Simulation summary

According to r²SCAN+U, at the ground state's structure, Li4Sr4Ga3AlN8 (P-1) has a predicted Ce³⁺ 5d level position below the host CBM of 0.60 eV.